solid Cr(C10H12O2)(CO)3 (C10H12O2 has SMILES CC1(c2ccccc2)OCCO1), molecular crystal, space group P-1, 2 formula units per primitive cell
functional: rev-vdW-DF2
remark: this method missed its lab check on differences between like compounds; melting and decomposition are ignored; this method overstates metal-organics' vapor pressures, on average over tenfold; this functional's sublimation energies depend on the pseudopotentials
log10 of the vapor pressure in Pa (25 °C): -3.1
log10 of the vapor pressure in Pa (75 °C): -0.2
log10 of the vapor pressure in Pa (125 °C): 2.0
log10 of the vapor pressure in Pa (175 °C): 3.6
sublimation temperature at a vapor pressure of 1 Torr: 402 K